Relaxed structures from a DFT study of Sr on Al's site in InAlP2 (P-4m2)

They can include metastable forms and reference structures, such as a clean host or a free molecule. Learned potentials proposed many of the starting structures, and made any amorphous part.

A periodic cell (Al11In12P24Sr, charge -1), relaxed in r2SCAN:
48
Lattice="-4.0164 -8.0328 -5.6938 4.0164 -8.0328 5.6938 -8.0328 4.0164 5.6938" pbc="T T T"
Al -6.144 -6.045 -2.902
P -2.056 -12.096 -1.613
P -5.999 -4.058 -1.602
P -6.013 -8.016 -1.537
P -1.994 -8.387 -1.285
P -1.997 -3.702 -1.327
In -0.075 -12.033 -0.063
In -8.021 -8.016 0.007
In -7.979 -4.041 -0.048
In -4.049 -3.951 0.047
In -4.041 -8.072 0.074
In 0.033 -3.941 0.062
P -0.377 -14.067 1.316
P -7.628 -1.997 1.317
P 0.01 -6.011 1.511
P -4.062 -10.084 1.606
P 0.004 -10.1 1.575
P -8.013 -6.014 1.566
P -4.01 -6.005 1.554
P -3.921 -1.96 1.601
P 0.064 -1.946 1.595
Al -2.017 -10.057 2.84
Al -1.978 -6.002 2.809
Sr -10.031 -2.044 2.813
Al -5.908 -1.978 2.849
Al -6.054 -10.061 2.885
Al 1.974 -10.003 2.872
Al -10.012 -6.076 2.883
Al -6.006 -6.018 2.858
Al -1.932 -1.989 2.868
P -1.982 -8.006 4.07
P 1.95 -8.001 4.075
P -6.007 -4.002 4.143
P -1.993 -4.013 4.133
P -6.053 -12.058 4.174
P -6.034 -8.032 4.151
P -6.026 0.015 4.164
In 3.925 -8.063 5.633
In -3.962 -7.996 5.638
In -0.013 -8.032 5.686
In -4 -4.015 5.692
In 0.005 -4.027 5.7
In -7.979 -4.071 5.755
P -4.065 -6.021 7.244
P -0.129 -6.031 7.244
P -4.016 -2.004 7.242
Al -6.039 -2.015 8.507
Al -2.084 -6.021 8.556

A periodic cell (Al11In12P24Sr, charge +1), relaxed in r2SCAN:
48
Lattice="-4.0164 -8.0328 -5.6938 4.0164 -8.0328 5.6938 -8.0328 4.0164 5.6938" pbc="T T T"
Al -6.068 -6.02 -2.929
Sr -1.934 -6.019 -2.149
P -6.029 -8.026 -1.601
P -6.055 -4.024 -1.599
P -1.991 -12.15 -1.549
P -1.994 -8.666 -1.204
P -2.016 -3.375 -1.209
In 0.003 -15.996 0.014
In -4.123 -8.125 0.043
In -8.044 -3.98 -0.018
In -4.15 -3.919 0.037
P -0.008 -6.025 1.446
P -7.999 -6.033 1.495
P -3.992 -6.022 1.472
P -7.919 -1.994 1.478
P -0.062 -14.041 1.561
P -4.05 -10.116 1.581
P 0.031 -10.109 1.578
P -3.984 -1.923 1.575
P 0.057 -1.926 1.602
Al -6.068 -10.053 2.85
Al -2.008 -10.039 2.828
Al -9.97 -6.188 2.778
Al -6.01 -6.043 2.803
Al -1.99 -6.03 2.784
Al -6.01 -1.983 2.796
Al -1.97 -2.012 2.83
P -6.052 -12.04 4.142
P -6.011 -8.033 4.105
P -2.008 -8.02 4.077
P -5.993 -4.019 4.073
P -1.98 -4.03 4.073
P -6.034 0.026 4.101
P 2.011 -7.933 4.15
In -3.983 -4.009 5.623
In -4.015 0.003 5.635
In -7.996 -8.09 5.681
In -3.999 -8.045 5.665
In -0.026 -7.998 5.652
In -7.899 -4.123 5.721
In -0.004 -4.042 5.658
In -7.937 0.122 5.748
P -4.009 -5.997 7.185
P -0.064 -6.019 7.227
P -4.008 -2.007 7.174
Al -6.015 -2.012 8.443
Al -2.048 -5.988 8.528
Al -5.985 -5.861 8.459

A periodic cell (Al11In12P24Sr, charge +1, atomic moments summing to 1.1 μB), relaxed in r2SCAN:
48
Lattice="-4.0164 -8.0328 -5.6938 4.0164 -8.0328 5.6938 -8.0328 4.0164 5.6938" pbc="T T T"
Al -6.206 -6.05 -2.864
P -2.064 -12.069 -1.591
P -5.994 -4.044 -1.61
P -6.03 -8.019 -1.538
P -2.004 -8.324 -1.336
P -2.007 -3.693 -1.347
In -8.025 -8.02 0.028
In -7.975 -4.06 -0.046
In -4.06 -3.989 0.04
In -4.053 -8.044 0.05
P -0.521 -14.045 1.228
P -7.548 -1.988 1.285
P 0.013 -6.001 1.528
P -4.048 -10.067 1.586
P -0.012 -10.059 1.557
P -8.001 -6.008 1.568
P -4.009 -6.011 1.563
P -3.909 -1.971 1.575
P 0.051 -1.958 1.587
Sr -10.065 -1.996 2.612
Al -2.024 -10.04 2.83
Al 1.978 -9.971 2.829
Al -10.002 -6.062 2.848
Al -1.979 -5.987 2.817
Al -6.042 -10.041 2.876
Al -6.001 -6.007 2.866
Al -5.872 -1.987 2.89
Al -1.937 -1.992 2.871
P -1.971 -8.004 4.065
P 1.95 -7.983 4.107
P -2.002 -4.005 4.134
P -6.028 -12.044 4.168
P -6.01 -8.025 4.153
P -5.995 -4.002 4.151
P -6.011 0.018 4.164
In 3.964 -8.098 5.619
In -3.947 -7.956 5.635
In -8.081 -7.949 5.602
In -0.024 -8.03 5.693
In -7.98 -4.016 5.723
In -3.993 -3.998 5.703
In -0.016 -4.016 5.697
In -7.991 0.053 5.734
P -4.056 -6.007 7.248
P -0.148 -6.023 7.231
P -4.007 -1.999 7.256
Al -6.024 -1.994 8.507
Al -2.085 -6.02 8.565

A periodic cell (Al11In12P24Sr, atomic moments summing to 0.5 μB), relaxed in r2SCAN:
48
Lattice="-4.0164 -8.0328 -5.6938 4.0164 -8.0328 5.6938 -8.0328 4.0164 5.6938" pbc="T T T"
Al -6.083 -6.022 -2.925
Sr -1.97 -6.032 -2.358
P -2.007 -12.127 -1.585
P -6.015 -8.019 -1.584
P -6.031 -4.03 -1.6
P -1.989 -8.599 -1.203
P -2.006 -3.46 -1.219
In -8.023 -4.001 -0.037
In -4.099 -8.103 0.065
In -4.12 -3.928 0.053
P -7.843 -1.998 1.43
P -0.148 -14.052 1.473
P -8.001 -6.024 1.515
P -3.997 -6.013 1.506
P 0.002 -6.018 1.475
P -4.054 -10.103 1.591
P 0.031 -10.103 1.578
P -3.968 -1.933 1.585
P 0.064 -1.935 1.597
Al -2.005 -10.042 2.827
Al -9.981 -6.149 2.811
Al -6.008 -6.034 2.821
Al -1.983 -6.021 2.797
Al -5.978 -1.976 2.808
Al -1.955 -2.002 2.838
Al -6.061 -10.059 2.857
P -6.053 -12.052 4.145
P -6.02 -8.034 4.117
P -1.994 -8.018 4.078
P 1.998 -7.951 4.109
P -6.001 -4.01 4.095
P -1.981 -4.02 4.092
P -6.031 0.022 4.122
In -3.986 -4.011 5.643
In -8.038 -8.061 5.662
In -3.987 -8.033 5.652
In -0.006 -8.01 5.658
In 3.987 -8.002 5.678
In -7.918 -4.097 5.744
In 0.01 -4.032 5.667
In -4.005 0.009 5.651
In -7.948 0.101 5.76
P -4.027 -6.007 7.2
P -0.074 -6.021 7.227
P -4.012 -2.004 7.194
Al -2.053 -6.003 8.526
Al -6.005 -5.897 8.501
Al -6.021 -2.008 8.473

A periodic cell (Al11In12P24Sr, atomic moments summing to 0.5 μB), relaxed in r2SCAN with forces of up to 0.17 eV/Å left:
48
Lattice="-4.0164 -8.0328 -5.6938 4.0164 -8.0328 5.6938 -8.0328 4.0164 5.6938" pbc="T T T"
Al -6.092 -6.021 -2.892
Al -2.031 -10.182 -2.802
P -6.019 -4.027 -1.598
P -2.057 -12.133 -1.505
P -6.077 -7.99 -1.518
P -2.016 -3.884 -1.471
P -2.085 -8.634 -1.047
In -8.017 -4.006 -0.093
In -0.053 -12.061 0.046
In -8.093 -7.965 0.026
In -4.034 -3.949 -0.001
In -0.029 -3.911 0.023
In 0.058 -8.055 0.148
In -4.192 -8.019 0.154
P -7.534 -1.908 1.182
P -0.14 -14.059 1.53
P -0.022 -5.955 1.537
P -4.106 -10.066 1.645
P -0.012 -10.074 1.629
P -4.06 -5.95 1.58
P -8.081 -5.935 1.584
P -3.904 -1.96 1.569
P 0.03 -1.947 1.604
Al -2.017 -5.958 2.825
Al -5.89 -1.933 2.824
Al -6.104 -10.016 2.91
Al -2.054 -10.011 2.87
Al 1.986 -10.014 2.913
Al -6.069 -5.964 2.871
Al 1.963 -6.039 2.852
Sr -9.674 -2.416 2.916
Al -1.955 -1.968 2.89
P -2.01 -7.954 4.073
P 1.943 -8.006 4.139
P -6.084 -3.938 4.14
P -6.06 0.049 4.146
P -6.098 -12.024 4.18
P -6.091 -7.977 4.156
P -2.04 -3.978 4.158
In -4.023 -7.872 5.608
In -0.057 -8.001 5.699
In 3.917 -7.992 5.705
In -0.055 -4.004 5.732
In -4.055 -3.946 5.703
P -4.076 -5.953 7.252
P -0.092 -6.009 7.267
P -4.064 -1.949 7.263
Al -2.078 -5.981 8.552

A periodic cell (Al11In12P24Sr, charge -1), relaxed in r2SCAN:
48
Lattice="-4.0164 -8.0328 -5.6938 4.0164 -8.0328 5.6938 -8.0328 4.0164 5.6938" pbc="T T T"
Al -6.137 -6.041 -2.918
P -2.051 -12.147 -1.621
P -6.016 -8.016 -1.551
P -5.999 -4.054 -1.615
P -1.984 -3.811 -1.395
P -2.002 -8.529 -1.21
In -0.069 -12.025 -0.069
In -7.976 -4.03 -0.063
In -8.025 -8.016 -0.001
In -4.029 -3.956 0.011
In -4.066 -8.076 0.081
P -0.348 -14.056 1.323
P -7.648 -1.989 1.314
P -4.012 -6.001 1.538
P 0.009 -6.017 1.501
P -4.075 -10.092 1.608
P 0.017 -10.103 1.578
P -8.021 -6.006 1.554
P -3.919 -1.968 1.573
P 0.061 -1.954 1.575
Al -2.017 -10.053 2.825
Al -6.01 -6.021 2.84
Al -1.98 -6.001 2.796
Sr -10.02 -2.231 2.833
Al -5.909 -1.982 2.824
Al -1.935 -1.987 2.85
Al -6.065 -10.071 2.881
Al 1.987 -10.053 2.868
Al -10.018 -6.13 2.869
P -6.037 -8.032 4.134
P -1.987 -8.004 4.058
P 1.95 -8.045 4.071
P -6.011 -4.004 4.123
P -1.994 -4.008 4.116
P -6.019 0.011 4.146
P -6.058 -12.064 4.17
In -3.972 -7.998 5.626
In 3.921 -8.05 5.631
In -0.019 -8.027 5.673
In -3.999 -4.021 5.674
In 0.006 -4.021 5.685
In -8.003 0.066 5.73
In -7.965 -4.075 5.754
P -4.06 -6.025 7.229
P -0.122 -6.027 7.232
P -4.02 -2.014 7.227
Al -2.08 -6.023 8.543
Al -6.04 -2.06 8.495

A periodic cell (Al23In24P48Sr, charge -1), relaxed in r2SCAN:
96
Lattice="0 8.0328 11.3876 8.0328 -12.0491 0 8.0328 12.0491 0" pbc="T T T"
In 4.014 -4.024 0
In 8.024 -4.013 0.004
In 12.05 -4.006 -0.001
In 8.032 0.011 0.004
In 12.039 0.007 0.001
P 7.684 -10.036 1.33
P 4.368 2.02 1.319
P 8.02 -1.997 1.548
P 8.104 2.018 1.542
P 11.966 2.011 1.541
P 4.009 6.044 1.549
P 8.019 6.006 1.534
P 12.049 6.003 1.535
P 8.03 -6.014 1.552
P 4.006 -2.028 1.561
P 12.05 -1.997 1.552
P 8.035 10.021 1.564
Al 6.017 -6.024 2.843
Al 10.032 -1.938 2.837
Al 6.116 2.011 2.811
Al 13.954 2.008 2.806
Al 10.032 5.946 2.821
Al 6.016 6.022 2.845
Al 10.035 -5.885 2.867
Al 6.016 -2.009 2.855
Sr 2.011 1.985 2.876
Al 10.035 2.002 2.861
Al 10.034 9.895 2.885
Al 6.021 10.04 2.855
P 10.034 -3.894 4.143
P 6.025 0.006 4.14
P 14.047 0.005 4.141
P 6.024 4.013 4.137
P 10.04 3.985 4.144
P 14.053 4.012 4.126
P 10.032 7.895 4.139
P 6.023 -4.019 4.152
P 10.038 0.022 4.164
P 6.014 8.028 4.15
P 2.011 4.398 4.33
P 10.032 11.645 4.372
In 8.01 -7.953 5.713
In 8.037 -4.012 5.701
In 4.043 -0.062 5.74
In 8.022 -0.004 5.703
In 12.051 -0.006 5.706
In 8.031 4.008 5.681
In 12.05 4.009 5.678
In 4.037 4.097 5.726
In 4.001 8.039 5.701
In 8.032 8.02 5.693
In 12.035 8.022 5.691
In 7.993 11.984 5.745
P 3.999 2.025 7.197
P 8.024 2.011 7.242
P 12.05 2.012 7.241
P 8.042 6.003 7.232
P 12.033 6.004 7.231
P 8.037 14.078 7.191
P 8.001 -5.985 7.296
P 8.03 -2.008 7.257
P 4.044 6.071 7.299
P 4.006 10.04 7.263
P 7.996 9.987 7.295
P 12.071 9.992 7.288
Al 5.992 2.024 8.502
Al 10.035 2.006 8.537
Al 6.057 6.013 8.543
Al 10.037 6.011 8.537
Al 14.017 6.019 8.542
Al 10.034 10.025 8.543
Al 6.046 14.081 8.502
Al 10.032 14.068 8.508
Al 6.031 -2.029 8.562
Al 10.031 -2.005 8.56
Al 2.005 6.041 8.555
Al 6.002 10.016 8.569
P 5.984 0.028 9.776
P 10.034 0.01 9.845
P 2.009 4.015 9.827
P 6.019 4.007 9.833
P 10.034 4.01 9.84
P 14.057 4.015 9.833
P 6.052 7.99 9.82
P 10.033 8.015 9.832
P 14.018 8.001 9.819
P 6.054 12.083 9.772
P 10.036 12.057 9.802
P 2.002 8.038 9.86
In 7.971 0.04 11.338
In 4.063 12.098 11.334
In 4.056 7.99 11.359
In 16.013 7.991 11.361
In 8.027 12.042 11.361
In 12.041 12.039 11.363
In 8.034 16.06 11.385

A periodic cell (Al23In24P48Sr, atomic moments summing to 0.5 μB), relaxed in r2SCAN:
96
Lattice="0 8.0328 11.3876 8.0328 -12.0491 0 8.0328 12.0491 0" pbc="T T T"
In 8.004 -8.027 0.007
In 4.026 -4.021 0.001
In 8.034 -4.001 0.009
In 12.064 -4.005 0.002
In 4.032 0 0.024
In 8.041 0.017 0.024
In 12.05 0.017 0.021
In 8.032 8.023 0.007
In 8.016 12.049 0.033
P 7.868 -10.03 1.486
P 4.192 2.023 1.47
P 12.052 6.015 1.545
P 8.028 -6 1.555
P 4.016 -2.027 1.563
P 8.028 -1.992 1.565
P 12.052 -1.998 1.558
P 8.084 2.02 1.558
P 11.995 2.021 1.557
P 4.021 6.046 1.551
P 8.028 6.008 1.55
P 8.035 10.014 1.566
Al 10.042 -5.828 2.826
Al 10.041 -1.923 2.848
Al 6.081 2.018 2.81
Al 13.998 2.012 2.81
Al 10.039 5.937 2.833
Al 10.042 9.843 2.844
Al 6.02 -6.018 2.855
Al 6.019 -2.012 2.866
Al 10.039 2.012 2.86
Al 6.022 6.032 2.855
Al 6.025 10.036 2.861
Sr 2.018 2.003 3.361
P 6.037 0.009 4.146
P 14.055 0.004 4.144
P 6.037 4.02 4.148
P 14.05 4.019 4.143
P 6.027 -4.019 4.162
P 10.048 -3.874 4.17
P 10.044 0.039 4.173
P 10.045 3.982 4.165
P 10.045 7.878 4.167
P 6.032 8.032 4.163
P 2.012 4.597 4.473
P 10.039 11.466 4.496
In 8.035 -3.997 5.71
In 8.034 0 5.714
In 12.056 0.001 5.713
In 8.04 4.011 5.704
In 12.047 4.018 5.706
In 8.038 8.011 5.712
In 12.052 8.011 5.708
In 4.024 8.059 5.712
In 4.106 -0.079 5.782
In 4.101 4.114 5.776
In 15.986 4.115 5.766
In 7.946 11.97 5.787
P 4.012 2.019 7.214
P 8.047 14.075 7.215
P 8.005 -5.958 7.328
P 8.038 -2.002 7.272
P 8.033 2.01 7.258
P 12.045 2.012 7.251
P 8.034 6.006 7.263
P 12.046 6.014 7.264
P 4.045 6.098 7.328
P 7.997 9.974 7.326
P 12.082 9.973 7.322
P 4.012 10.053 7.274
Al 6.017 2.017 8.536
Al 6.031 14.069 8.523
Al 10.045 14.064 8.535
Al 6.052 -2.026 8.593
Al 10.04 -2.001 8.575
Al 10.04 2.009 8.561
Al 2.008 6.041 8.588
Al 6.056 6.041 8.585
Al 10.039 6.022 8.552
Al 14.025 6.036 8.584
Al 5.995 10.024 8.598
Al 10.039 10.034 8.568
P 6.013 0.018 9.817
P 2.008 4.01 9.843
P 6.032 4.016 9.839
P 14.069 4.011 9.835
P 6.04 12.077 9.813
P 10.04 12.06 9.829
P 10.035 0.011 9.861
P 10.044 4.021 9.851
P 2.002 8.044 9.877
P 6.042 8.019 9.875
P 10.047 8.024 9.854
P 14.051 8.019 9.867
In 8.027 12.044 11.381
In 12.054 12.046 11.38
In 4.041 12.062 11.383

A periodic cell (Al23In24P48Sr, charge -1), relaxed in r2SCAN:
96
Lattice="0 8.0328 11.3876 8.0328 -12.0491 0 8.0328 12.0491 0" pbc="T T T"
In 4.008 -4.027 0.004
In 8.018 -4.019 0.006
In 12.049 -4.013 0.002
In 8.027 -0.002 0.006
In 12.04 -0.003 0.007
In 8.031 8.02 0.005
P 7.695 -10.037 1.341
P 4.358 2.016 1.326
P 8.102 2.006 1.543
P 11.966 2.004 1.543
P 8.019 5.997 1.538
P 12.048 5.999 1.538
P 8.024 -6.017 1.558
P 3.998 -2.033 1.571
P 8.016 -2.007 1.556
P 12.047 -2.007 1.559
P 4.006 6.038 1.553
P 8.033 10.012 1.574
Al 6.013 -6.031 2.85
Al 10.03 -1.958 2.845
Al 6.112 2.007 2.812
Al 13.955 2.001 2.808
Al 10.032 5.927 2.825
Al 6.015 6.016 2.847
Al 10.032 -5.903 2.869
Al 6.01 -2.014 2.863
Sr 2.013 1.904 2.904
Al 10.033 1.987 2.863
Al 10.03 9.871 2.897
Al 6.018 10.033 2.863
P 6.02 0.002 4.146
P 14.046 -0.001 4.147
P 6.021 4.008 4.138
P 10.037 3.969 4.149
P 14.051 4.004 4.129
P 10.03 7.87 4.146
P 6.019 -4.025 4.157
P 10.034 -3.915 4.152
P 10.033 0.005 4.167
P 6.015 8.02 4.155
P 2.007 4.352 4.301
P 10.029 11.581 4.426
In 8.014 -7.96 5.706
In 8.031 -4.019 5.706
In 8.018 -0.01 5.708
In 12.047 -0.014 5.709
In 8.026 3.999 5.684
In 12.049 4.003 5.682
In 4.025 4.088 5.718
In 4.004 8.032 5.705
In 8.031 8.012 5.7
In 12.034 8.013 5.698
In 4.051 -0.074 5.761
In 7.979 11.972 5.767
P 3.996 2.021 7.203
P 8.019 2.004 7.247
P 12.047 2.005 7.243
P 8.036 5.994 7.237
P 12.029 5.996 7.238
P 8.035 14.075 7.196
P 8 -5.996 7.293
P 8.031 -2.016 7.261
P 4.034 6.059 7.296
P 4.001 10.031 7.266
P 7.987 9.972 7.311
P 12.073 9.978 7.304
Al 5.988 2.013 8.51
Al 10.032 1.999 8.54
Al 6.047 6.001 8.544
Al 10.031 6.003 8.541
Al 14.017 6.007 8.543
Al 6.043 14.075 8.505
Al 10.029 14.06 8.513
Al 6.034 -2.043 8.57
Al 10.029 -2.013 8.566
Al 1.999 6.034 8.557
Al 5.993 10.007 8.578
Al 10.031 10.017 8.551
P 5.986 0.015 9.783
P 10.03 0.004 9.848
P 2.003 4.008 9.83
P 6.012 3.997 9.836
P 10.032 4.003 9.844
P 14.058 4.006 9.839
P 6.043 7.979 9.823
P 10.033 8.006 9.839
P 14.022 7.986 9.826
P 6.05 12.076 9.776
P 10.035 12.05 9.808
P 1.997 8.029 9.866
In 7.974 0.037 11.347
In 4.058 12.093 11.339
In 4.052 7.984 11.365
In 16.011 7.985 11.373
In 8.025 12.033 11.365
In 12.042 12.034 11.367

A periodic cell (Al11In12P24Sr, charge -1), relaxed in r2SCAN:
48
Lattice="-4.0164 -8.0328 -5.6938 4.0164 -8.0328 5.6938 -8.0328 4.0164 5.6938" pbc="T T T"
Al -6.131 -6.05 -2.909
Al -1.982 -10.092 -2.803
P -2.053 -12.1 -1.609
P -5.999 -4.064 -1.606
P -6.01 -8.018 -1.54
P -1.995 -8.376 -1.293
P -2.003 -3.672 -1.306
In -0.073 -12.04 -0.059
In -7.98 -4.042 -0.052
In -8.025 -8.015 0.002
In -4.041 -8.078 0.071
In -4.062 -3.954 0.052
In 0.036 -3.94 0.068
P -0.346 -14.075 1.329
P -7.644 -1.999 1.318
P -4.014 -6.014 1.549
P 0.011 -6.014 1.509
P -4.062 -10.086 1.606
P 0.006 -10.106 1.574
P -8.024 -6.012 1.561
P -3.928 -1.965 1.607
P 0.065 -1.946 1.603
Al -2.015 -10.063 2.839
Al -6.015 -6.017 2.848
Al -1.98 -6.009 2.803
Al -5.919 -1.981 2.845
Al -6.054 -10.062 2.885
Al 1.976 -9.994 2.87
Sr -10.017 -2.012 2.853
Al -1.937 -1.994 2.871
P -6.041 -8.03 4.145
P -1.98 -8.009 4.069
P 1.951 -7.993 4.074
P -6.024 -4.005 4.138
P -1.99 -4.021 4.131
P -6.049 -12.062 4.173
P -6.033 0.015 4.16
In 3.928 -8.07 5.634
In -3.967 -8.002 5.628
In -0.011 -8.038 5.685
In -4.006 -4.014 5.683
In 0.008 -4.028 5.7
In -7.985 -4.076 5.756
P -4.071 -6.026 7.23
P -0.128 -6.038 7.249
P -4.013 -2.003 7.235
Al -2.091 -6.021 8.549
Al -6.035 -2.011 8.505

A periodic cell (Al11In12P24Sr, charge +1), relaxed in HSE06:
48
Lattice="-4.0164 -8.0328 -5.6938 4.0164 -8.0328 5.6938 -8.0328 4.0164 5.6938" pbc="T T T"
Al -6.07 -6.026 -2.943
Sr -1.941 -6.02 -2.174
P -6.026 -8.019 -1.592
P -6.044 -4.038 -1.609
P -2 -12.141 -1.545
P -1.994 -8.664 -1.204
P -2.022 -3.377 -1.21
In 0.002 -15.985 0.004
In -8.026 -3.97 -0.022
In -4.153 -3.922 0.042
In -4.121 -8.119 0.052
P -0.002 -6.026 1.441
P -7.996 -6.021 1.482
P -3.994 -6.018 1.475
P -7.924 -1.995 1.489
P -0.058 -14.041 1.56
P -4.046 -10.115 1.582
P 0.019 -10.121 1.569
P -3.96 -1.926 1.569
P 0.053 -1.914 1.587
Al -2.009 -10.038 2.841
Al -9.971 -6.185 2.769
Al -6.013 -6.042 2.807
Al -1.986 -6.021 2.782
Al -5.998 -1.984 2.779
Al -1.961 -2.011 2.843
Al -6.064 -10.051 2.858
P -6.004 -8.031 4.119
P -2.006 -8.007 4.078
P -5.997 -4.013 4.071
P -1.986 -4.03 4.091
P -6.033 0.015 4.103
P -6.04 -12.041 4.151
P 2.003 -7.94 4.158
In -3.995 -4.012 5.628
In -4.017 0.001 5.641
In -8.002 -8.097 5.673
In -3.989 -8.056 5.667
In -0.032 -7.999 5.657
In -7.898 -4.122 5.721
In -0.006 -4.044 5.666
In -7.938 0.117 5.744
P -4.015 -6.009 7.177
P -0.079 -6.021 7.228
P -4.006 -2.01 7.176
Al -6.013 -2.012 8.45
Al -2.058 -5.993 8.532
Al -5.993 -5.86 8.453

A periodic cell (Al11In12P24Sr, charge +1), relaxed in HSE06:
48
Lattice="-4.0164 -8.0328 -5.6938 4.0164 -8.0328 5.6938 -8.0328 4.0164 5.6938" pbc="T T T"
Al -6.074 -6.022 -2.939
Sr -1.952 -6.016 -2.241
P -2.006 -12.128 -1.564
P -6.026 -8.021 -1.6
P -6.045 -4.032 -1.611
P -1.995 -8.673 -1.168
P -2.019 -3.363 -1.171
In -0.008 -15.997 -0.009
In -8.031 -3.982 -0.032
In -4.15 -8.104 0.071
In -4.176 -3.938 0.062
P -0.085 -14.043 1.528
P -7.999 -6.021 1.49
P -3.999 -6.019 1.493
P 0.001 -6.024 1.463
P -7.897 -1.998 1.473
P -4.043 -10.108 1.577
P 0.014 -10.112 1.558
P -3.955 -1.932 1.563
P 0.058 -1.922 1.577
Al -2.009 -10.034 2.837
Al -9.977 -6.192 2.769
Al -6.018 -6.043 2.817
Al -1.988 -6.023 2.792
Al -5.983 -1.983 2.783
Al -1.955 -2.013 2.84
Al -6.059 -10.055 2.855
P -6.045 -12.047 4.145
P -6.01 -8.037 4.117
P -2.003 -8.011 4.082
P 2 -7.952 4.133
P -5.99 -4.01 4.075
P -1.983 -4.029 4.091
P -6.026 0.017 4.103
In -3.986 -4.012 5.636
In -4.01 0.002 5.643
In -8.016 -8.087 5.663
In -3.991 -8.05 5.657
In -0.022 -7.998 5.656
In -7.872 -4.098 5.74
In -0.003 -4.042 5.666
In -7.906 0.099 5.763
P -4.021 -6.015 7.182
P -0.075 -6.02 7.224
P -4.006 -2.007 7.183
Al -2.054 -5.995 8.525
Al -6.003 -5.853 8.452
Al -6.008 -2.009 8.465

A periodic cell (Al11In12P24Sr, net moment 1 μB), relaxed in HSE06:
48
Lattice="-4.0164 -8.0328 -5.6938 4.0164 -8.0328 5.6938 -8.0328 4.0164 5.6938" pbc="T T T"
Al -6.089 -6.029 -2.943
Sr -1.972 -6.029 -2.388
P -2.015 -12.122 -1.581
P -6.017 -8.012 -1.578
P -6.019 -4.048 -1.607
P -1.988 -8.587 -1.202
P -2.009 -3.47 -1.223
In -8.006 -3.993 -0.038
In -4.103 -8.105 0.071
In -4.122 -3.927 0.058
P -7.843 -1.996 1.437
P -0.146 -14.048 1.468
P -8.003 -6.016 1.504
P -4.002 -6.013 1.503
P 0.008 -6.021 1.472
P -4.051 -10.103 1.594
P 0.02 -10.115 1.572
P -3.949 -1.934 1.585
P 0.064 -1.924 1.585
Al -2.006 -10.043 2.842
Al -9.984 -6.146 2.811
Al -6.013 -6.033 2.822
Al -1.983 -6.012 2.793
Al -5.968 -1.976 2.8
Al -1.945 -2.001 2.85
Al -6.058 -10.06 2.867
P -6.015 -8.031 4.127
P -1.993 -8.005 4.079
P 1.99 -7.956 4.114
P -6 -4.006 4.095
P -1.985 -4.021 4.108
P -6.03 0.019 4.125
P -6.041 -12.053 4.16
In -3.995 -4.014 5.649
In -8.041 -8.063 5.654
In -3.98 -8.038 5.65
In -0.012 -8.014 5.661
In 3.984 -7.993 5.67
In -7.91 -4.101 5.748
In 0.008 -4.029 5.673
In -4.007 0.008 5.656
In -7.946 0.098 5.76
P -4.032 -6.018 7.193
P -0.092 -6.023 7.22
P -4.005 -2.007 7.192
Al -2.063 -6.002 8.531
Al -6.012 -5.898 8.497
Al -6.015 -2.008 8.477

A periodic cell (Al11In12P24Sr, charge -1), relaxed in HSE06:
48
Lattice="-4.0164 -8.0328 -5.6938 4.0164 -8.0328 5.6938 -8.0328 4.0164 5.6938" pbc="T T T"
Al -6.141 -6.05 -2.914
P -2.064 -12.098 -1.606
P -5.984 -4.067 -1.607
P -6.013 -8.015 -1.534
P -1.994 -8.376 -1.29
P -2.001 -3.71 -1.325
In -0.077 -12.028 -0.068
In -7.965 -4.04 -0.053
In -4.014 -12.056 0.011
In -8.021 -8.016 0.008
In -4.044 -8.078 0.074
In -4.052 -3.949 0.052
In 0.033 -3.939 0.063
P -0.361 -14.065 1.314
P -7.644 -1.997 1.325
P -4.012 -6.009 1.545
P 0.008 -6.014 1.503
P -4.065 -10.083 1.608
P 0.008 -10.107 1.577
P -8.014 -6.007 1.558
P -3.919 -1.958 1.602
P 0.07 -1.941 1.589
Al -2.016 -10.059 2.842
Al -1.98 -5.998 2.808
Sr -10.036 -2.038 2.819
Al -5.91 -1.975 2.847
Al -6.057 -10.064 2.892
Al 1.977 -10.001 2.878
Al -10.011 -6.077 2.887
Al -6.008 -6.019 2.858
Al -1.926 -1.988 2.868
P -1.974 -8.003 4.069
P 1.942 -7.996 4.081
P -6.013 -4 4.145
P -1.992 -4.011 4.14
P -6.046 -12.062 4.189
P -6.03 -8.033 4.158
P -6.027 0.018 4.17
In 3.922 -8.065 5.629
In -3.955 -7.998 5.632
In -0.015 -8.032 5.69
In -4.003 -4.019 5.689
In -7.979 -4.078 5.757
P -4.07 -6.027 7.233
P -0.135 -6.029 7.241
P -4.014 -2.008 7.232
Al -6.038 -2.013 8.504
Al -2.091 -6.019 8.555

A periodic cell (Al11In12P24Sr, net moment 1 μB), relaxed in HSE06:
48
Lattice="-4.0164 -8.0328 -5.6938 4.0164 -8.0328 5.6938 -8.0328 4.0164 5.6938" pbc="T T T"
Sr -2.28 -6.058 -3.122
Al -6.232 -6.043 -2.822
P -2.07 -12.083 -1.595
P -5.959 -4.049 -1.573
P -5.981 -8.021 -1.518
P -1.97 -8.268 -1.369
P -1.969 -3.814 -1.402
In -4.03 -12.037 0.017
In -7.992 -8.015 0.035
In -7.924 -4.031 0.012
In -3.985 -8.066 0.072
In -3.98 -3.969 0.054
P -0.713 -14.056 1.057
P -7.718 -2.004 1.439
P 0.027 -6.014 1.534
P -4.039 -10.072 1.605
P 0.015 -10.069 1.579
P -7.981 -6.021 1.587
P -3.984 -6.013 1.56
P -3.929 -1.974 1.597
P 0.066 -1.978 1.595
Al -2.007 -10.059 2.849
Al -1.967 -6.007 2.832
Al -6.03 -10.052 2.896
Al 2 -10.026 2.882
Al -9.99 -6.05 2.888
Al -5.971 -6.011 2.877
Al -5.906 -1.989 2.882
Al -1.941 -1.988 2.871
P -1.975 -8.02 4.097
P 1.941 -8.007 4.096
P -1.992 -4.008 4.144
P -5.984 -12.049 4.198
P -5.974 -8.033 4.176
P -5.981 -4.007 4.174
P -5.987 0.01 4.193
In -8.069 -7.894 5.569
In -3.921 -8.017 5.699
In -0.021 -8.047 5.707
In -7.977 -4.036 5.733
In -3.982 -4.016 5.716
In -7.991 0.033 5.732
P -0.144 -6.023 7.229
P -4.039 -6.017 7.262
P -3.988 -2.005 7.257
Al -6.012 -2.012 8.512
Al -2.072 -6.029 8.589
In -4.065 -4.155 11.274
